formula; case; functional; remark; result
amorphous Al2O3 surface with OH at an areal density of 7.2 nm⁻²; "surface O atom (bonded to 2 Al, and to Ti of the adsorbate; 1.8 Å below the adsorbate-free surface's top heavy atom) beside intact adsorbed TiBr4, at a coverage of 0.90/nm²"; PBEsol ΔSCF on r2SCAN+rVV10 geometries; "its lab check passed, but had no case like this; one small patch, and a learned potential made the glass; the surface is metastable, as it has a lower form; partly dissociated, with a bond stretched by over 18%; a bond of the surface opens"; "binding energy E_b of the oxygen 1s level with respect to the vacuum level of the surface without adsorbates (calibrated to one measured line) 535.56 eV; binding energy offset of the oxygen 1s photoemission peak from the substrate's own peak -0.48 eV"
pristine GaN(10-10); "O atom (in C2H3O2; bonded to C, and to Ga of the surface; one of 2 alike) of reacted acetic acid (split into C2H3O2 (on Ga) and H (on N)), at a coverage of 1.01/nm²"; r2SCAN ΔSCF on r2SCAN+rVV10 geometries; "its lab check passed, but had no case like this; other products may be lower"; binding energy E_b of the oxygen 1s level with respect to the vacuum level of the surface without adsorbates (calibrated to one measured line) 537.53 eV
a-Hf0.5Zr0.5O2/a-SiO2 stack; mean line of the regular O atoms inside the amorphous Hf0.5Zr0.5O2 in a stack; HSE06 ΔSCF; one small model of the interface; O 1s binding energy relative to the valence band maximum of amorphous Hf0.5Zr0.5O2, calibrated to one measured peak 527.39 eV
pristine AlN(10-10); "O atom (in O2; bonded to O, and to Al of the surface; one of 2 alike) of reacted H2O2 (split into O2 (on Al) and 2 × H (on N)), at a coverage of 1.08/nm²"; PBEsol ΔSCF on r2SCAN+rVV10 geometries; "its lab check passed, but had no case like this; other products may be lower; less sure, as electrons probably drifted into a level that the hole pulls down"; binding energy E_b of the oxygen 1s level with respect to the vacuum level of the surface without adsorbates (calibrated to one measured line) 535.68 eV
α-cristobalite SiO2(101) surface with 4.9 single silanol groups per nm²; "surface O atom (bonded to H and Si, and to Al of the adsorbate; level with the adsorbate-free surface's top heavy atom) beside the adsorbed product of the step O-AlCl2* + NH3 → O-AlCl(NH2)* + HCl (earlier: AlCl3 monomer binds at O-H and loses Cl as HCl), at a coverage of 0.61/nm²"; r2SCAN ΔSCF on r2SCAN+rVV10 geometries; "its lab check passed, but had no case like this; the product may have lower forms"; "binding energy E_b of the oxygen 1s level with respect to the vacuum level of the surface without adsorbates (calibrated to one measured line) 540.45 eV; binding energy offset of the oxygen 1s photoemission peak from the substrate's own peak 2.47 eV; ΔBE_initial(O 1s) vs. substrate peak 2.09 eV; final-state term of ΔE_B(O 1s) relative to the substrate peak 0.38 eV"
amorphous HfO2 surface with OH at an areal density of 6.7 nm⁻²; "O atom (bonded to C and Si; O-C 1.42 Å, O-Si 1.64 Å) of intact adsorbed Si(OEt)4, at a coverage of 0.84/nm²"; HSE06 ΔSCF on r2SCAN+rVV10 geometries; "its lab check passed, but had no case like this; one small patch, and a learned potential made the glass; a bond of the surface opens"; "binding energy E_b of the oxygen 1s level with respect to the vacuum level of the surface without adsorbates (calibrated to one measured line) 536.81 eV; binding energy offset of the oxygen 1s photoemission peak from the substrate's own peak 2.47 eV"
monoclinic HfO2(010) between W(110) electrodes; "O atom (bonded to 3 W at 2.05 to 2.19 Å and 1 Hf at 2.06 Å; 1.3 Å outside the electrode's outer plane) in a stack"; LAK ΔSCF on r2SCAN geometries; "atoms' shifts narrowly missed their lab check; one small model of the interface; the oxide's binding energies are probably too high"; E_B(O 1s) relative to E_F, calibrated to one measured peak 531.12 eV
Mo(110)/a-Al2O3/Mo(110) stack with 6.2 extra O atoms per nm²; "O atom (bonded to 2 Al at 1.86 to 1.91 Å and 2 Mo at 2.10 to 2.37 Å; 1.7 Å into the amorphous Al2O3 from the electrode's outer plane) in a stack"; r2SCAN ΔSCF; "atoms' shifts narrowly missed their lab check; one small model of the interface; the stack has a lower, rebuilt form; the oxide's binding energies are probably too high"; E_B(O 1s) relative to E_F, calibrated to one measured peak 530.74 eV
TaN(001)/a-SiO2/TaN(001) MIM structure with 4.0 added oxygen atoms per nm²; "O atom (bonded to 2 Si at 1.70 Å and 1 Ta at 2.72 Å; 2.6 Å into the amorphous SiO2 from the electrode's outer plane) in a stack"; r2SCAN ΔSCF; "atoms' shifts narrowly missed their lab check; one small model of the interface; the oxide's binding energies are probably too high"; E_B(O 1s) relative to E_F, calibrated to one measured peak 532.80 eV
amorphous InGaZnO4 with 6.9 OH per nm²; "surface O atom (bonded to H and Ga, and to In of the adsorbate; 0.4 Å below the adsorbate-free surface's top heavy atom) beside intact adsorbed InCp, coverage 0.86 per nm²"; r2SCAN ΔSCF on r2SCAN+rVV10 geometries; "its lab check passed, but had no case like this; one small patch, and a learned potential made the glass; the surface is metastable, as it has a lower form; partly dissociated, with a bond stretched by over 18%"; "binding energy E_b of the oxygen 1s level with respect to the vacuum level of the surface without adsorbates (calibrated to one measured line) 536.85 eV; binding energy offset of the oxygen 1s photoemission peak from the substrate's own peak 2.30 eV; ΔBE_initial(O 1s) vs. substrate peak 1.12 eV; final-state term of ΔE_B(O 1s) relative to the substrate peak 1.18 eV"
CoSi2(111) (bare, Si-Co-Si termination); "O atom (in CO; bonded to C) of reacted COS (split into CO (on Co) and S (on Co and Si)), at a coverage of 0.91/nm²"; PBEsol ΔSCF on r2SCAN+rVV10 geometries; "its lab check passed, but had no case like this; other products may be lower"; E_B(O 1s) (E_F = 0, calibrated to one experimental line) 532.05 eV
bare Si(100) in the p(2×2) buckled-dimer reconstruction; "O atom (in C5MoO5; bonded to C, and to Si of the surface) of reacted Mo(CO)6 (split into C5MoO5 (on Si) and CO (on Si)), at a coverage of 0.85/nm²"; HSE06 ΔSCF on r2SCAN+rVV10 geometries; "its lab check passed, but had no case like this; other products may be lower"; binding energy E_b of the oxygen 1s level with respect to the vacuum level of the surface without adsorbates (calibrated to one measured line) 538.59 eV
pristine RuAl(110); "O atom (in C6H15O3Si; bonded to C and Si, and to Ru of the surface) of reacted Si(OEt)4 (split into C6H15O3Si (on Al and Ru) and C2H5O (on Al and Ru)), at a coverage of 1.00/nm²"; PBEsol ΔSCF on r2SCAN+rVV10 geometries; "its lab check passed, but had no case like this; other products may be lower"; E_B(O 1s) (E_F = 0, calibrated to one experimental line) 532.32 eV
adsorbate-free Co(0001); "O atom (in C5O5W; bonded to C, and to Co of the surface; O-C 1.22 Å, O-surface Co 2.09 Å) of reacted W(CO)6 (split into C5O5W (on Co) and CO (on Co)), at a coverage of 1.19/nm²"; PBEsol ΔSCF on r2SCAN+rVV10 geometries; "its lab check passed, but had no case like this; other products may be lower"; E_B(O 1s) (E_F = 0, calibrated to one experimental line) 531.01 eV
Mo(110), with half a layer of O in threefold hollows (2×1); "O atom (in CH3O; bonded to C, and to 3 Mo of the surface) of reacted SiMe3(OMe) (split into C3H9Si (on O) and CH3O (on Mo)), coverage 0.89 per nm²"; r2SCAN ΔSCF on r2SCAN+rVV10 geometries; "its lab check passed, but had no case like this; other products may be lower"; E_B(O 1s) (E_F = 0, calibrated to one experimental line) 532.08 eV
Ir(111)-(2×2) with 0.25 ML of O in fcc sites; "surface O atom (bonded to H and 2 Ir; donating an H bond to I; 0.5 Å above the adsorbate-free surface's top heavy atom) beside reacted HI (split into I (on Ir) and H (on O)), at a coverage of 0.98/nm²"; RPBE ΔSCF on r2SCAN+rVV10 geometries; "its lab check passed, but had no case like this; other products may be lower"; E_B(O 1s) (E_F = 0, calibrated to one experimental line) 530.70 eV
bare TiN(100); "O atom (bonded to C, and to Ti of the surface; O-C 1.23 Å, O-surface Ti 2.13 Å) of intact adsorbed tricarbonyl(1,3-cyclohexadiene)ruthenium, coverage 0.86 per nm²"; RPBE ΔSCF on r2SCAN+rVV10 geometries; its lab check passed, but had no case like this; E_B(O 1s) (E_F = 0, calibrated to one experimental line) 531.85 eV
amorphous SiO2 on rutile SnO2(101); mean line of the regular O atoms inside the amorphous SiO2 in a stack; HSE06 ΔSCF; "one small model of the interface; includes this model's interface dipole"; core-level O 1s binding energy (from the valence band maximum of rutile SnO2, calibrated to one measured line) 528.77 eV
pristine NiAl(110); O atom (bonded to 2 H, and to Al of the surface) of intact adsorbed H2O, at a coverage of 1.08/nm²; r2SCAN ΔSCF on r2SCAN+rVV10 geometries; its lab check passed, but had no case like this; E_B(O 1s) (E_F = 0, calibrated to one experimental line) 534.22 eV
amorphous Al2O3 on monolayer MoS2; mean line of the regular O atoms inside the amorphous Al2O3 in a stack; r2SCAN ΔSCF on HSE06+D3(BJ) geometries; one small model of the interface; core-level O 1s binding energy (from the valence band maximum of monolayer MoS2, calibrated to one measured line) 529.65 eV
Mo(110)/m-HfO2(010)/Mo(110) stack with 5.6 extra O atoms per nm²; "O atom (bonded to 1 Mo at 2.02 Å and 2 Hf at 2.04 to 2.05 Å; 1.9 Å into the monoclinic HfO2(010) from the electrode's outer plane) in a stack"; PBEsol ΔSCF on r2SCAN geometries; "atoms' shifts narrowly missed their lab check; one small model of the interface; the oxide's binding energies are probably too high"; E_B(O 1s) relative to E_F, calibrated to one measured peak 530.66 eV
clean anatase TiO2(101); "O atom (in Cl3MoO; bonded to Mo, and to Ti of the surface) of reacted MoOCl4 (split into Cl3MoO (on O and Ti) and Cl (on Ti)), at a coverage of 0.86/nm²"; r2SCAN ΔSCF on r2SCAN+rVV10 geometries; "its lab check passed, but had no case like this; other products may be lower"; "binding energy E_b of the oxygen 1s level with respect to the vacuum level of the surface without adsorbates (calibrated to one measured line) 537.19 eV; binding energy offset of the oxygen 1s photoemission peak from the substrate's own peak 1.60 eV; ΔBE_initial(O 1s) vs. substrate peak 1.59 eV; final-state term of ΔE_B(O 1s) relative to the substrate peak 0.01 eV"
bare, unpassivated (-111) surface of the monoclinic polymorph of ZrO2; "surface O atom (bonded to 3 Zr, and to C of the adsorbate; 0.4 Å below the adsorbate-free surface's top heavy atom) beside intact adsorbed acetic acid, at a coverage of 0.75/nm²"; PBEsol ΔSCF on r2SCAN+rVV10 geometries; "its lab check passed, but had no case like this; at best metastable, as a reacted form is lower"; "binding energy E_b of the oxygen 1s level with respect to the vacuum level of the surface without adsorbates (calibrated to one measured line) 536.80 eV; binding energy offset of the oxygen 1s photoemission peak from the substrate's own peak 1.46 eV"
clean (10-10) surface of wurtzite ZnO; "surface O atom (bonded to 3 Zn, and to Mo of the adsorbate; 0.1 Å above the adsorbate-free surface's top heavy atom; O-Zn 2.08 to 2.12 Å, O-adsorbate Mo 1.96 Å) beside the adsorbed product of the step MoO2Cl2 → MoO2Cl* + Cl*, at a coverage of 0.75/nm²"; HSE06 ΔSCF on r2SCAN+rVV10 geometries; "its lab check passed, but had no case like this; the product may have lower forms"; "binding energy E_b of the oxygen 1s level with respect to the vacuum level of the surface without adsorbates (calibrated to one measured line) 536.20 eV; binding energy offset of the oxygen 1s photoemission peak from the substrate's own peak 0.83 eV"
MIM structure with a monoclinic HfO2(010) dielectric and TiN(001) electrodes; "O atom (bonded to 3 Hf at 2.08 to 2.12 Å; 3.1 Å from the defect's centre; 4.3 Å into the monoclinic HfO2(010) from the electrode's outer plane) at N on O's site (4.3 Å into the monoclinic HfO2(010) from the electrode's outer plane) in a stack"; LAK ΔSCF on r2SCAN geometries; "atoms' shifts narrowly missed their lab check; one small model of the interface; the stack has a lower, rebuilt form; includes a wider rearrangement of the stack; the oxide's binding energies are probably too high"; E_B(O 1s) relative to E_F, calibrated to one measured peak 531.81 eV
SiO2-covered 4H-SiC(1-100); mean line of the regular O atoms inside the amorphous SiO2 in a stack; PBEsol ΔSCF on HSE06 geometries; one small model of the interface; XPS binding energy of O 1s with respect to the valence band edge of 4H-SiC, calibrated to a single experimental line 531.44 eV
Ru(0001)-(2×2) with 0.25 ML of O in hcp sites; "O atom (bonded to H and C; donating an H bond to O) of intact adsorbed EtCOOH, at a coverage of 0.99/nm²"; RPBE ΔSCF on r2SCAN+rVV10 geometries; its lab check passed, but had no case like this; E_B(O 1s) (E_F = 0, calibrated to one experimental line) 533.22 eV
adsorbate-free Cu(111); O atom (bonded to S) of intact adsorbed MeSO3H, at a coverage of 1.14/nm²; RPBE ΔSCF on r2SCAN+rVV10 geometries; its lab check passed, but had no case like this; E_B(O 1s) (E_F = 0, calibrated to one experimental line) 532.23 eV